formula & symmetry & system & functional & remark & result \\
\hline
hafnon (hafnium silicate) & - & Ti$_{\mathrm{Hf}}$ center, net spin 1 μB at charge +1 and 0 μB at charge 0 & DD-r2SCAN & - & transition level ε(+/0) measured from the VBM 0.85 eV; transition level ε(+/0) measured down from the CBM 7.74 eV \\
cubic ordered Mg$_{0.125}$Zn$_{0.875}$Se & F$\bar{4}$3m, cubic & Ta$_{\mathrm{Mg}}$ center, an ordered alloy & r2SCAN with HSE06 band edges & spin-orbit coupling matters here, and is left out; less sure for a partly filled d or f shell; the host's gap may be too narrow & transition level ε(2+/+) measured from the VBM 1.00 eV; transition level ε(2+/+) measured down from the CBM 1.50 eV \\
ordered Hf$_{0.5}$Zr$_{0.5}$O$_2$ & Cmmm, orthorhombic & Pt$_{\mathrm{Hf}}$ center & G0W0@r2SCAN + r2SCAN relaxation energies & spin-orbit coupling matters here, and is left out; less sure for a partly filled d or f shell; a charge may not be stable; the host's gap may be too narrow; not converged with the cell's size; not checked against measurements & transition level ε(0/-) measured from the VBM 3.42 eV; transition level ε(-/2-) measured from the VBM 3.51 eV \\
rhombohedral LAO & - & Ca$_{\mathrm{La}}$-Mg$_{\mathrm{Al}}$ complex, in its lowest form at each charge & HSE06 hybrid DFT & the pair may not be bound; not checked against measurements & transition level ε(0/2-) measured from the VBM 0.69 eV \\
gallium arsenide (GaAs) & - & Ga$_{\mathrm{As}}$-O$_{\mathrm{As}}$ complex, in its lowest form at each charge & DD-r2SCAN & - & transition level ε(0/-) measured from the VBM 0.47 eV; pressure coefficient of the (0/-1) charge transition level with respect to the valence band edge -12 meV/GPa; linear pressure coefficient of E$_{CBM}$ − ε(0/-1) 125 meV/GPa \\
In adatom on freestanding monolayer 1T-SnSe$_2$ & - & - & r2SCAN+rVV10 & such values missed their lab check & transition level ε(2+/+) measured from the VBM -0.76 eV; transition level ε(2+/+) measured down from the CBM 1.87 eV; vacuum-referenced (+2/+1) charge transition level -7.10 eV \\
tetragonal ordered Mg$_{0.5}$Zn$_{0.5}$Se & P$\bar{4}$m2, tetragonal & Sn$_{\mathrm{Se}}$ center, an ordered alloy & r2SCAN+rVV10 with HSE06 band edges & the host's gap may be too narrow & transition level ε(+/0) measured from the VBM 1.32 eV; transition level ε(+/0) measured down from the CBM 1.62 eV; transition level ε(0/-) measured from the VBM 2.03 eV; transition level ε(0/-) measured down from the CBM 0.92 eV \\
extra Ti atom in organosilicate glass (SiCOH) with CH$_2$ as a quarter of its bridges & - & mean over cells' lowest sites & r2SCAN meta-GGA & not checked against measurements; the glass is a bond-switching model; inside a band & transition level ε(3+/2+) measured from the VBM -0.44 eV \\
o-hafnia & Pca2$_1$, orthorhombic & C$_{\mathrm{O}}$ center, on the O site with 3 Hf neighbours at a mean 2.10 Å, net spin 1 μB at charge +1 and 0 μB at charge 0, in a metastable form at charge +1 & r2SCAN meta-GGA & this method missed its lab check & transition level ε(+/0) measured from the VBM 2.27 eV; transition level ε(+/0) measured down from the CBM 2.67 eV \\
cubic ordered AlSb$_{0.125}$As$_{0.875}$ & F$\bar{4}$3m, cubic & Cu$_{\mathrm{Al}}$ center, an ordered alloy, on the 16e site with 3 As + 1 Sb neighbours at a mean 2.49 Å & r2SCAN with HSE06 band edges + a polaron self-interaction correction & less sure for a partly filled d or f shell; this method missed its lab check & transition level ε(-/2-) measured from the VBM 1.42 eV; transition level ε(-/2-) measured down from the CBM 0.23 eV \\
2H-MoTe2 & P63/mmc & Sn on Mo's site & r2SCAN+rVV10 with HSE06 band edges & - & transition level ε(+/0) measured from the VBM 0.31 eV; transition level ε(+/0) measured down from the CBM 0.88 eV; transition level ε(0/-) measured from the VBM 0.58 eV; transition level ε(0/-) measured down from the CBM 0.61 eV \\
MgZn3Se4 & P-43m & Sb on Se's site, an ordered alloy & HSE06 hybrid DFT & the host's gap may be too narrow; not checked against measurements & transition level ε(3+/+) measured from the VBM 0.37 eV; transition level ε(3+/+) measured down from the CBM 2.27 eV; transition level ε(+/0) measured from the VBM 0.60 eV; transition level ε(+/0) measured down from the CBM 2.04 eV; transition level ε(0/-) measured from the VBM 1.31 eV; transition level ε(0/-) measured down from the CBM 1.33 eV \\
an extra Ir atom in amorphous TiSi2O6 & - & mean over cells' lowest sites & r2SCAN meta-GGA & not checked against measurements; a learned potential made the glass & transition level ε(3+/2+) measured from the VBM 0.79 eV; transition level ε(2+/+) measured from the VBM 1.45 eV; transition level ε(+/0) measured from the VBM 2.24 eV; transition level ε(0/-) measured from the VBM 3.01 eV \\
cubic boron arsenide & F$\bar{4}$3m, cubic & Ir$_{\mathrm{B}}$ center & DD-RSH-CAM & spin-orbit coupling matters here, and is left out; less sure for a partly filled d or f shell; a charge may not be stable & transition level ε(2+/+) measured from the VBM 0.12 eV; transition level ε(2+/+) measured down from the CBM 1.67 eV \\
cubic ordered Ga$_{0.75}$Al$_{0.25}$P & P$\bar{4}$3m, cubic & Be$_{\mathrm{Ga}}$ center, an ordered alloy & r2SCAN with HSE06 band edges + a hydrogenic model with r2SCAN's band mass & this method missed its lab check & transition level ε(0/-) measured from the VBM 0.08 eV; transition level ε(0/-) measured down from the CBM 2.21 eV \\
cubic ordered Mg$_{0.75}$Cd$_{0.25}$Te & P$\bar{4}$3m, cubic & As$_{\mathrm{Mg}}$ center, an ordered alloy & r2SCAN+rVV10 with HSE06 band edges & spin-orbit coupling matters here, and is left out; the host's gap may be too narrow & transition level ε(+/0) measured from the VBM 1.66 eV; transition level ε(+/0) measured down from the CBM 1.10 eV; transition level ε(0/-) measured from the VBM 2.11 eV; transition level ε(0/-) measured down from the CBM 0.64 eV \\
gallium nitride (GaN) & - & S$_{\mathrm{N}}$-V$_{\mathrm{Ga}}$ complex, in its lowest form at each charge & HSE06 hybrid DFT & not checked against measurements & transition level ε(0/-) measured from the VBM 1.52 eV; pressure coefficient of the (0/-1) charge transition level with respect to the valence band edge -1 meV/GPa; linear pressure coefficient of E$_{CBM}$ − ε(0/-1) 39 meV/GPa \\
quartz-type germania & - & Br$_{\mathrm{O}}$ center & DD-RSH-CAM & the host's gap may be too wide; this method missed its lab check & transition level ε(+/-) measured from the VBM 6.65 eV; transition level ε(+/-) measured down from the CBM 1.73 eV \\
zinc oxide (ZnO) & - & Sb$_{\mathrm{Zn}}$ center, net spin 0 μB at charge +3 and 1 μB at charge +2, in a metastable form at charge +2 & HISS & one charge is never the lowest (negative U); this method missed its lab check & transition level ε(3+/2+) measured from the VBM 2.53 eV; transition level ε(3+/2+) measured down from the CBM 0.93 eV \\
silicon (Si) & - & Se$_{\mathrm{Si}}$-Cl$_{\mathrm{i}}$ complex, net spin 0 μB at charge +1 and 1 μB at charge 0 & DD-r2SCAN & it has rearranged away from the named sites & transition level ε(+/0) measured from the VBM 1.02 eV; transition level ε(+/0) measured down from the CBM 0.13 eV \\
tetragonal PbTiO3 & P4mm & Mn on Ti's site & HSE06 hybrid DFT & less sure for a partly filled d or f shell; the host's gap is unsure; this method missed its lab check & transition level ε(0/-) measured from the VBM 0.97 eV; transition level ε(0/-) measured down from the CBM 2.15 eV; transition level ε(-/2-) measured from the VBM 1.49 eV; transition level ε(-/2-) measured down from the CBM 1.63 eV \\
CuAu-I ordered In$_{0.5}$Ga$_{0.5}$As & P$\bar{4}$m2, tetragonal & Sn$_{\mathrm{In}}$-V$_{\mathrm{In}}$ complex, an ordered alloy, in its lowest form at each charge & DD-r2SCAN & the spin is unsure; not checked against measurements & transition level ε(0/-) measured from the VBM 0.21 eV; pressure coefficient of the (0/-1) charge transition level with respect to the valence band edge -29 meV/GPa; linear pressure coefficient of E$_{CBM}$ − ε(0/-1) 128 meV/GPa \\
cubic ordered In$_{0.25}$Al$_{0.75}$P & P$\bar{4}$3m, cubic & Re$_{\mathrm{In}}$ center, an ordered alloy & HSE06 hybrid DFT & spin-orbit coupling matters here, and is left out; less sure for a partly filled d or f shell; a charge may not be stable; the host's gap may be too narrow & transition level ε(2+/+) measured from the VBM 0.28 eV; transition level ε(2+/+) measured down from the CBM 2.12 eV \\
GaAlSb2 & P-4m2 & Hf on Al's site, an ordered alloy & DD-RSH-CAM & spin-orbit coupling matters here, and is left out; less sure for a partly filled d or f shell; this method missed its lab check & transition level ε(+/0) measured from the VBM 0.80 eV; transition level ε(+/0) measured down from the CBM 0.36 eV \\
quartz (silica) & P3$_2$21, trigonal & Ag$_{\mathrm{Si}}$ center, net spin 1 μB at charge -2 and 0 μB at charge -3, in a metastable form at charge -3 & r2SCAN meta-GGA & an unsure charge correction; this method missed its lab check & transition level ε(2-/3-) measured from the VBM 5.52 eV; transition level ε(2-/3-) measured down from the CBM 1.09 eV \\
orthorhombic ordered Mg$_{0.5}$Zn$_{0.5}$O & Pmc2$_1$, orthorhombic & Mo$_{\mathrm{i}}$ center, an ordered alloy & r2SCAN with HSE06 band edges & a lower state may be missing; the guest may have taken a host atom's site; less sure for a partly filled d or f shell; an unsure finite-size correction; a charge may not be stable; the host's gap may be too narrow & transition level ε(4+/3+) measured from the VBM 1.87 eV; transition level ε(4+/3+) measured down from the CBM 2.00 eV \\
amorphous ZrO$_2$ with one added Mo atom & - & mean over cells' lowest sites & PBEsol on r2SCAN geometries & not checked against measurements; a learned potential made the glass & transition level ε(6+/5+) measured from the VBM 1.18 eV; transition level ε(5+/4+) measured from the VBM 1.77 eV; transition level ε(4+/3+) measured from the VBM 2.22 eV \\
C & Fd-3m & W on C's site, net spin 1 μB at charge -1 and 0 μB at charge -2, in a metastable form at charge -1 & r2SCAN meta-GGA & this method missed its lab check & transition level ε(-/2-) measured from the VBM 2.82 eV; transition level ε(-/2-) measured down from the CBM 1.54 eV \\
monoclinic zirconium dioxide & P2$_1$/c, monoclinic & Ni$_{\mathrm{Zr}}$ center, net spin 1 μB at charge +1 and 2 μB at charge 0 & HISS & the same atoms are lower as another defect; the host itself traps this carrier about as well; this method missed its lab check & transition level ε(+/0) measured from the VBM 0.84 eV; transition level ε(+/0) measured down from the CBM 5.30 eV \\
α-aluminum oxide & R$\bar{3}$c, rhombohedral & Te$_{\mathrm{O}}$ center, net spin 0 μB at charge 0 and 1 μB at charge -1 & HSE06 hybrid DFT & one charge is never the lowest (negative U) & transition level ε(0/-) measured from the VBM 7.97 eV; transition level ε(0/-) measured down from the CBM 0.15 eV \\
cubic ordered Ga$_{0.875}$Al$_{0.125}$As & F$\bar{4}$3m, cubic & Sb$_{\mathrm{Ga}}$ center, an ordered alloy, on the 4a site with 4 As neighbours at a mean 2.46 Å & DD-RSH-CAM & spin-orbit coupling matters here, and is left out & transition level ε(2+/+) measured from the VBM 0.89 eV; transition level ε(2+/+) measured down from the CBM 0.82 eV; transition level ε(+/0) measured from the VBM 1.22 eV; transition level ε(+/0) measured down from the CBM 0.49 eV \\
O-site P in free-standing BiOCl single layer & - & - & HSE06 hybrid DFT & such values missed their lab check & transition level ε(+/-) measured from the VBM 2.43 eV; transition level ε(+/-) measured down from the CBM 1.34 eV; vacuum-referenced (+1/-1) charge transition level -5.75 eV \\